{"compound": "Hf(NH) adsorbed on the Hf/N-terminated HfN(100) surface", "method": "optB88-vdW//rev-vdW-DF2", "remark": "the same calculation in rev-vdW-DF2 missed its lab check; the program warned about an electronic state", "formation energy relative to Hf(s), NH3(g) and H2(g) [eV]": -0.20}
{"compound": "hydrogen interstitial (H_i) in a-In-Ga-Zn-O with In:Ga:Zn = 2:1:1", "system": "mean over 8 sites with 3 In around the hydroxyl's O, Fermi level at the conduction band minimum, against ½H2", "method": "hybrid DFT (HSE06)", "remark": "a learned potential made the glass; not checked against measurements", "E_form, charge state +1 [eV]": -0.78}
{"compound": "H_i point defect near the interface of a-Al2O3 on a-In3GaZn2O8", "system": "2.5 Å into the amorphous In3GaZn2O8 from interface 1, bonded to 1 O at charge +1, bonded to 1 O at charge -1, Fermi level at the VBM of amorphous In3GaZn2O8, against H2 molecules", "method": "hybrid DFT (HSE06)", "remark": "one site in one model; the H stays a proton, with its electrons on the stack's own atoms; not checked against measurements", "E_form(q = -1) [eV]": 2.61}
{"compound": "BH2 adsorbed on Mo(110) precovered with 6.2 Br per nm²", "system": "1.12 nm² cell", "method": "RPBE//rev-vdW-DF2", "remark": "the same calculation in rev-vdW-DF2 missed its lab check on clean surfaces", "formation energy (reference species: BH3(g), H2(g)) [eV]": -1.45, "E_ads − E_ads(clean surface), positive if weaker [eV]": 0.60}
{"compound": "Al(N(CH3)2)(acac) adsorbed on Al/Ir-terminated IrAl(110)", "system": "acac: acetylacetonate", "method": "optB88-vdW//rev-vdW-DF2", "remark": "the same calculation in rev-vdW-DF2 missed its lab check", "formation energy relative to Al(s), CH4(g), H2O(g), NH3(g) and H2(g) [eV]": 1.94}
{"compound": "tmm adsorbed on Ru(0001) precovered with 9.8 O per nm²", "system": "1.02 nm² cell, tmm: trimethylenemethane", "method": "optB88-vdW//rev-vdW-DF2", "remark": "the same calculation in rev-vdW-DF2 missed its lab check on clean surfaces", "formation energy (reference species: CH4(g), H2(g)) [eV]": 2.53, "E_ads − E_ads(clean surface), positive if weaker [eV]": 0.39}
{"compound": "Cl_O defect in a-In-Ga-Zn-O with a cation ratio of In:Ga:Zn = 2:3:1", "system": "E_F = E_C, relative to ½Cl2 and ½O2, O site with neighbors Ga (1.88 Å), Ga (2.02 Å), Zn (2.12 Å) and In (2.22 Å) in the pristine host", "method": "DFT (r2SCAN)", "remark": "a learned potential made the glass; not checked against measurements; one site in one model; in a larger cell the conduction band may take its electrons", "E_form, charge state -1 [eV]": 3.84}
{"compound": "rhodium vacancy on the (100) face of fcc rhodium", "system": "bulk-terminated surface", "method": "DFT (r2SCAN)", "remark": "not checked against measurements; may include the magnetism of the slab's underside; uses lower magnetic states in which it wasn't relaxed", "E_f (relative to bulk) [eV]": 0.62}